1. Sn_In with added H near the a-Al2O3/a-In3GaZn2O8 interface, 6.6 Å into the amorphous In3GaZn2O8 from interface 1: HSE06 (remark: one site in one model; not checked against measurements) binding energy (positive if bound) relative to a free H atom (Fermi level at the VBM of amorphous In3GaZn2O8) 5.16 eV, binding energy (positive if bound) relative to a free H atom (Fermi level at mid-gap of amorphous In3GaZn2O8) 4.03 eV, binding energy (positive if bound) relative to a free H atom (Fermi level at the CBM of amorphous In3GaZn2O8) 2.90 eV
2. V_O + H near the interface of a-SiO2 on a-InGaZnO4, 1.6 Å into the amorphous SiO2 from interface 1: HISS (remark: one site in one model; the passivant doesn't stay bonded at the defect; an unsure charge correction; not checked against measurements) binding energy (positive if bound) relative to a free H atom (Fermi level at the VBM of amorphous InGaZnO4) 5.29 eV, binding energy (positive if bound) relative to a free H atom (Fermi level at mid-gap of amorphous InGaZnO4) 3.52 eV
3. threefold-coordinated Si site (two Si neighbors, one O neighbor) with H added to its dangling bond near the SiO2/Si(001) boundary, 1.3 Å into the Si from interface 1: HSE06 (remark: one site in one model; a lower structure may be missing; this method missed its lab check) binding energy (positive if bound) relative to a free H atom (charge 0 before and after) 3.63 eV, binding energy (positive if bound) relative to a free H atom (Fermi level at the VBM of Si) 3.35 eV, binding energy (positive if bound) relative to a free H atom (Fermi level at mid-gap of Si) 3.63 eV, binding energy (positive if bound) relative to a free H atom (Fermi level at the CBM of Si) 3.63 eV
4. Al on Ga's site with added H near the interface of amorphous Al2O3 on amorphous InGaZnO4, 6.3 Å into the amorphous InGaZnO4 from interface 1: HSE06 (remark: one site in one model; includes a wider rearrangement of the stack; not checked against measurements) binding energy (positive if bound) relative to a free H atom (Fermi level at the VBM of amorphous InGaZnO4) 5.74 eV, binding energy (positive if bound) relative to a free H atom (Fermi level at mid-gap of amorphous InGaZnO4) 4.43 eV, binding energy (positive if bound) relative to a free H atom (Fermi level at the CBM of amorphous InGaZnO4) 3.12 eV
5. N on O's site with added H near the interface of amorphous Al2O3 on amorphous InGaZn4O7, 6.4 Å into the amorphous InGaZn4O7 from interface 1: HSE06 (remark: one site in one model; includes a wider rearrangement of the stack; its depth differs with its charge; not checked against measurements) binding energy (positive if bound) relative to a free H atom (charge +3 before and after) 3.97 eV, binding energy (positive if bound) relative to a free H atom (Fermi level at mid-gap of amorphous InGaZn4O7) 3.94 eV
6. an N dangling bond (backed by two Si) with added H near the interface of SiO2 on Si3N4, 6.6 Å into the amorphous Si3N4 from interface 2: r2SCAN (remark: one site in one model; a lower structure may be missing; not checked against measurements) binding energy (positive if bound) relative to a free H atom (charge +1 before and after) 4.06 eV, binding energy (positive if bound) relative to a free H atom (charge 0 before and after) 4.59 eV, binding energy (positive if bound) relative to a free H atom (Fermi level at the VBM of amorphous Si3N4) 4.35 eV, binding energy (positive if bound) relative to a free H atom (Fermi level at mid-gap of amorphous Si3N4) 3.76 eV, binding energy (positive if bound) relative to a free H atom (Fermi level at the CBM of amorphous Si3N4) 1.98 eV
7. Sn_Ga with added H near the a-Al2O3/a-InGa3Zn2O8 interface, 6.3 Å into the amorphous InGa3Zn2O8 from interface 1: r2SCAN (remark: one site in one model; not checked against measurements) binding energy (positive if bound) relative to a free H atom (charge +1 before and after) 1.15 eV
8. Si dangling bond (backed by two C and one N) with added H near the interface of nitrided SiO2 on 4H-SiC(11-20), 0.7 Å into the 4H-SiC from interface 1: HISS (remark: one site in one model; a lower structure may be missing; the same calculation in HSE06 missed its lab check) binding energy (positive if bound) relative to a free H atom (charge 0 before and after) 4.02 eV, binding energy (positive if bound) relative to a free H atom (Fermi level at the VBM of 4H-SiC) 2.38 eV, binding energy (positive if bound) relative to a free H atom (Fermi level at mid-gap of 4H-SiC) 4.02 eV, binding energy (positive if bound) relative to a free H atom (Fermi level at the CBM of 4H-SiC) 3.56 eV
9. a Zn vacancy with added H near the interface of amorphous HfO2 on amorphous InGaZn4O7, 2.2 Å into the amorphous InGaZn4O7 from interface 1: r2SCAN (remark: one site in one model; the defect moves or rebonds away from this site; includes a wider rearrangement of the stack; the passivant doesn't stay bonded at the defect; not checked against measurements) binding energy (positive if bound) relative to a free H atom (charge +1 before and after) 4.36 eV, binding energy (positive if bound) relative to a free H atom (Fermi level at the VBM of amorphous InGaZn4O7) 4.86 eV
10. Fe on In's site with added H near the interface of amorphous Al2O3 on bixbyite In2O3(001), 3.7 Å into the bixbyite In2O3 from interface 1: r2SCAN (remark: one site in one model; not checked against measurements) binding energy (positive if bound) relative to a free H atom (charge +1 before and after) 3.90 eV, binding energy (positive if bound) relative to a free H atom (charge 0 before and after) 2.12 eV, binding energy (positive if bound) relative to a free H atom (Fermi level at the VBM of bixbyite In2O3) 3.90 eV, binding energy (positive if bound) relative to a free H atom (Fermi level at mid-gap of bixbyite In2O3) 3.55 eV, binding energy (positive if bound) relative to a free H atom (Fermi level at the CBM of bixbyite In2O3) 2.72 eV
11. H-decorated N_Si near the (001) Si–Al2O3 interface, 3.5 Å into the Si from interface 1, the upper (001) face of Si against Al2O3: HISS (remark: one site in one model; not checked against measurements) binding energy (positive if bound) relative to a free H atom (charge -1 before and after) 2.41 eV
12. As on Ga's site with added H near the interface of Al2O3 on As-terminated In0.5Ga0.5As(001), 8.3 Å into the In0.5Ga0.5As from interface 1, the upper As-terminated (001) face of In0.5Ga0.5As against Al2O3: HSE06 (remark: one site in one model; not checked against measurements) binding energy (positive if bound) relative to a free H atom (charge 0 before and after) 1.76 eV
13. Sn_Ga with added H near the a-HfO2/a-InGaZnO4 interface, 2.9 Å into the amorphous InGaZnO4 from interface 1: HSE06 (remark: one site in one model; not checked against measurements) binding energy (positive if bound) relative to a free H atom (Fermi level at the VBM of amorphous InGaZnO4) 5.48 eV, binding energy (positive if bound) relative to a free H atom (Fermi level at mid-gap of amorphous InGaZnO4) 4.17 eV, binding energy (positive if bound) relative to a free H atom (Fermi level at the CBM of amorphous InGaZnO4) 2.86 eV
14. W on In's site with added H near the interface of amorphous HfO2 on amorphous In3GaZn2O8, 1.3 Å into the amorphous In3GaZn2O8 from interface 1: HISS (remark: one site in one model; includes a wider rearrangement of the stack; its depth differs with its charge; not checked against measurements) binding energy (positive if bound) relative to a free H atom (charge +3 before and after) 2.90 eV, binding energy (positive if bound) relative to a free H atom (Fermi level at the VBM of amorphous In3GaZn2O8) 5.62 eV, binding energy (positive if bound) relative to a free H atom (Fermi level at mid-gap of amorphous In3GaZn2O8) 4.03 eV, binding energy (positive if bound) relative to a free H atom (Fermi level at the CBM of amorphous In3GaZn2O8) 2.48 eV
15. Si dangling bond (backed by two N and one O) with added H near the interface of Si4O5N2 on Si(001), 4.1 Å into the amorphous Si4O5N2 from interface 1: HISS (remark: one site in one model; a lower structure may be missing; not checked against measurements) binding energy (positive if bound) relative to a free H atom (charge 0 before and after) 3.03 eV, binding energy (positive if bound) relative to a free H atom (Fermi level at the VBM of Si) 2.98 eV, binding energy (positive if bound) relative to a free H atom (Fermi level at mid-gap of Si) 3.03 eV, binding energy (positive if bound) relative to a free H atom (Fermi level at the CBM of Si) 3.03 eV